Simulation summary

* the reaction SiF4* → SiF3* + F* on Ni-terminated δ-Ni2Si(100) (axes b < a < c): r²SCAN+rVV10//rev-vdW-DF2 (remark: the same calculation in rev-vdW-DF2 missed its lab check) barrier height from the adsorbed reactant to the transition state 0.90 eV, E_TS relative to the gas-phase reactant 0.50 eV
* NbH* → Nb* + H* on Si-terminated NbSi2(10-12): rev-vdW-DF2 (remark: this method missed its lab check; the surface itself rearranges) barrier height from the adsorbed reactant to the transition state 0.44 eV
* elementary step SiHF3* → SiF3* + H* on the Si-terminated (011) surface of IrSi (axes b < a < c): rev-vdW-DF2 (remark: this method missed its lab check) barrier height from the adsorbed reactant to the transition state 0.08 eV, E_TS relative to the gas-phase reactant -0.16 eV
* CCCH2CH(O)CC* dissociation into CCCH2CHO* and C2* on W(110): rev-vdW-DF2 (remark: this method missed its lab check; the barrier may be too low, as DFT didn't follow the whole path) barrier height from the adsorbed reactant to the transition state 0.69 eV
* reaction Mo(N(CH3)2)2* → Mo(CH3NCH2)(N(CH3)2)* + H* on Mo(110): rev-vdW-DF2 (remark: this method missed its lab check) barrier height from the adsorbed reactant to the transition state 0.82 eV
* the reaction Ru(OH)* → Ru* + OH* on Ru(10-11): r²SCAN+rVV10//rev-vdW-DF2 (remark: the same calculation in rev-vdW-DF2 missed its lab check) barrier height from the adsorbed reactant to the transition state 0.74 eV
* reaction Co(CH3NC(CH3)NCH2)* → Co* + CH3NC(CH3)NCH2* on Co/Si-terminated CoSi(100) precovered with 6.8 SiCl per nm², 1.17 nm² surface supercell: RPBE//rev-vdW-DF2 (remark: the layer has a lower arrangement that the search missed; the saddle has no imaginary mode on a rigid slab; the layer rearranges into a lower form than its reference) barrier height from the adsorbed reactant to the transition state 0.69 eV
* *SiHCl → *SiH + *Cl on t-WSi2(112) (tetragonal phase, Si-terminated): rev-vdW-DF2 (remark: this method missed its lab check) barrier height from the adsorbed reactant to the transition state 0.24 eV
* conversion of adsorbed MoO(NH2)Cl4 to adsorbed MoO(HCl)(NH)Cl3 on Mo/N-terminated β-Mo2N(001): RPBE//rev-vdW-DF2 barrier height from the adsorbed reactant to the transition state 1.79 eV
* SiH3SiH2(ads) → SiH3(ads) + SiH2(ads) on Si-terminated t-MoSi2(112): r²SCAN+rVV10//rev-vdW-DF2 (remark: the same calculation in rev-vdW-DF2 missed its lab check) barrier height from the adsorbed reactant to the transition state 0.60 eV
* reaction Rh(cod)(Cp)* → Rh(cyclo[CH2CH2CHCHCH2CHCHCH])(Cp)* + H* on Rh(111) precovered with 7.6 O per nm², 1.57 nm² cell, cod: 1,5-cyclooctadiene: optB88-vdW//rev-vdW-DF2 (remark: the same calculation in rev-vdW-DF2 missed its lab check on clean surfaces' barriers; the layer rearranges into a higher form than its reference, and a lower one may exist; the search may have missed a lower arrangement of the layer) barrier height from the adsorbed reactant to the transition state 0.76 eV, transition-state energy relative to that on the clean surface, both referenced to the gas phase 0.03 eV
* the reaction NHCHCHN* → NCHCHN* + H* on Al/Ni-terminated NiAl(110): r²SCAN+rVV10//rev-vdW-DF2 (remark: the same calculation in rev-vdW-DF2 missed its lab check) barrier height from the adsorbed reactant to the transition state 1.06 eV
* transfer of one CH3CH(CH2)CH3 ligand from adsorbed Al(CH3CH(CH2)CH3)2 to the Al/Co-terminated CoAl(110) surface to leave adsorbed Al(CH3CH(CH2)CH3): rev-vdW-DF2 (remark: this method missed its lab check) barrier height from the adsorbed reactant to the transition state 0.22 eV
* Hf(NH2)I(ads) → Hf(NH)I(ads) + H(ads) on HfN(100) with mixed Hf/N termination: optB88-vdW//rev-vdW-DF2 (remark: the same calculation in rev-vdW-DF2 missed its lab check; the program warned about an electronic state; the barrier may be too low, as DFT didn't follow the whole path) barrier height from the adsorbed reactant to the transition state 0.81 eV
* BH3* → BH2* + H* on Co(0001): RPBE//rev-vdW-DF2 barrier height from the adsorbed reactant to the transition state 0.28 eV, E_TS relative to the gas-phase reactant -1.38 eV
* CHOH* fragmentation step giving CH* + OH* on a CoSi2(110) slab with an Co/Si mixed termination: rev-vdW-DF2 (remark: this method missed its lab check) barrier height from the adsorbed reactant to the transition state 0.65 eV
* decomposition of CHCHCHC* into CCHCHC* and H* over Si/Ti-terminated TiSi2(131) in the C54 phase (lattice constants ordered a < b < c): optB88-vdW//rev-vdW-DF2 (remark: the same calculation in rev-vdW-DF2 missed its lab check) barrier height from the adsorbed reactant to the transition state 1.06 eV
* reaction Ni(dmap)2* → Ni(CH3N(CH3)CHCH(CH3)O)(dmap)* + H* on Ni/Si-terminated NiSi(111), dmap: 1-dimethylamino-2-propoxide: r²SCAN+rVV10//rev-vdW-DF2 (remark: the same calculation in rev-vdW-DF2 missed its lab check; the surface itself rearranges; DFT didn't follow the whole path) barrier height from the adsorbed reactant to the transition state 2.32 eV, E_TS relative to the gas-phase reactant -0.69 eV
* the reaction Ta((CH3)3CN)(N(CH3)2)3* → Ta((CH3)3CN)(N(CH3)2)2* + N(CH3)2* on Al-terminated Al3Ta(110): r²SCAN+rVV10//rev-vdW-DF2 (remark: the same calculation in rev-vdW-DF2 missed its lab check) barrier height from the adsorbed reactant to the transition state 0.68 eV, E_TS relative to the gas-phase reactant -2.12 eV
* NHNH(ads) → NHN(ads) + H(ads) on TiN(100) with mixed N/Ti termination: RPBE//rev-vdW-DF2 barrier height from the adsorbed reactant to the transition state 1.58 eV, E_TS relative to the gas-phase reactant 0.26 eV
* the reaction C2H2* → 2 CH* on Si/Ti-terminated Ti5Si3(0001): RPBE//rev-vdW-DF2 (remark: its magnetic state may differ from rev-vdW-DF2's; the program warned about an electronic state; the saddle has no imaginary mode on a rigid slab; the barrier may be too low, as DFT didn't follow the whole path) barrier height from the adsorbed reactant to the transition state 1.82 eV
* dissociation of adsorbed CH2CH to adsorbed CH2 and CH on N-terminated ε-TaN(10-11): RPBE//rev-vdW-DF2 barrier height from the adsorbed reactant to the transition state 0.91 eV
* the reaction Ir(CH2CHCH2)2* → Ir(CH2CHCH2)(CH2CHCH)* + H* on Al/Ir-terminated IrAl(110): rev-vdW-DF2 (remark: this method missed its lab check; a bond is so stretched that an adsorbate may be little more than its pieces) barrier height from the adsorbed reactant to the transition state 0.08 eV
* reaction TiCpCl3* → Ti(cyclo[CCHCHCHCH])Cl3* + H* on Al-terminated γ-TiAl(110): RPBE//rev-vdW-DF2 (remark: may include the slab's own magnetism) barrier height from the adsorbed reactant to the transition state 1.73 eV, E_TS relative to the gas-phase reactant 1.52 eV
* the reaction CH2C(O)N* → CH2* + NCO* on Cu(111): rev-vdW-DF2 (remark: this method missed its lab check) barrier height from the adsorbed reactant to the transition state 0.78 eV
* SiClOCH3* dissociation to CH3O* + SiCl* on TaSi2(10-12)-Si: RPBE//rev-vdW-DF2 barrier height from the adsorbed reactant to the transition state 0.01 eV
* decomposition of adsorbed cyclo[C(CH)CCHCHCH] to adsorbed cyclo[C(CH)CCCHCH] and adsorbed H on Si-terminated PtSi(011) (cell axes b < a < c): optB88-vdW//rev-vdW-DF2 (remark: the same calculation in rev-vdW-DF2 missed its lab check) barrier height from the adsorbed reactant to the transition state 2.22 eV
* CH2N(ads) → CH2(ads) + N(ads) on Al3Sc(111) with mixed Al/Sc termination: RPBE//rev-vdW-DF2 barrier height from the adsorbed reactant to the transition state 1.25 eV
* reaction Cu(hfac)(vtms)* → Cu(CF3C(O)CC(CF3)O)(vtms)* + H* on Al-terminated θ-CuAl2(001) precovered with 15.9 Al per nm², 1.83 nm² cell, hfac: hexafluoroacetylacetonate, vtms: vinyltrimethylsilane, SiC5H12: rev-vdW-DF2 (remark: this method missed its lab check on clean surfaces' barriers; the surface itself rearranges; a bond is so stretched that an adsorbate may be little more than its pieces; an adsorbed state may be short-lived; it may split as it lands; the barrier may be far too high, as the path may not begin at the reactant's lowest pose) barrier height from the adsorbed reactant to the transition state 2.58 eV
* the reaction Si3H8* → SiH3SiHSiH3* + H* on Ru/Si-terminated CsCl-type RuSi(110) precovered with 1.2 dmbd per nm², 1.7 nm² cell, dmbd: 2,3-dimethylbutadiene: RPBE//rev-vdW-DF2 (remark: an adsorbate has partly split; it may split as it lands; the surface itself rearranges) barrier height from the adsorbed reactant to the transition state 0.84 eV
* reaction Ni(Cp)* → Ni* + (Cp)* on Si-terminated NiSi2(111): r²SCAN+rVV10//rev-vdW-DF2 (remark: the same calculation in rev-vdW-DF2 missed its lab check) barrier height from the adsorbed reactant to the transition state 0.62 eV
* elementary step SiBr2N(CH3)2* → N(CH3)2* + SiBr2* over silicon-terminated ZrSi2(021) indexed with c < a < b: RPBE//rev-vdW-DF2 barrier height from the adsorbed reactant to the transition state 0.61 eV